Simulation summary

Task: estimate the transition-state theory on PBEsol result for a single Rh adatom at a B-type step on Rh(111) with 50% Mg in the edge row, at every other site (remark: the same calculation in r2SCAN+rVV10 missed its lab check on barriers; the adatom is metastable, as it's lower once it enters or rearranges the surface; the added element's arrangement is assumed).
Answer: rate per path of hopping along the step's foot (25 °C) 2.3 s⁻¹, rate per path of hopping along the step's foot (100 °C) 600 s⁻¹, rate per path of hopping along the step's foot (250 °C) 340000 s⁻¹ and rate per path of hopping along the step's foot (400 °C) 1.1e+07 s⁻¹

Task: estimate the transition-state theory on PBEsol with r2SCAN+rVV10's prefactor result for a single Ir adatom at a B-type step on Ir(111) with 50% Zn in the edge row, at every other site (remark: the same calculation in r2SCAN+rVV10 missed its lab check on barriers; the adatom is metastable, as it's lower once it enters or rearranges the surface; the added element's arrangement is assumed).
Answer: rate per path of hopping along the step's foot (25 °C) 1.9 s⁻¹, rate per path of hopping along the step's foot (100 °C) 480 s⁻¹, rate per path of hopping along the step's foot (250 °C) 260000 s⁻¹ and rate per path of hopping along the step's foot (400 °C) 8.7e+06 s⁻¹

Task: estimate the transition-state theory on r2SCAN+rVV10 result for an Cu adatom at a close-packed step on Cu(100) with Ge at alternate step-edge sites (remark: this method missed its lab check on barriers; the added element's arrangement is assumed).
Answer: rate per path of hopping along the step's foot (25 °C) 830000 s⁻¹, rate per path of hopping along the step's foot (100 °C) 1.8e+07 s⁻¹, rate per path of hopping along the step's foot (250 °C) 6e+08 s⁻¹ and rate per path of hopping along the step's foot (400 °C) 4.2e+09 s⁻¹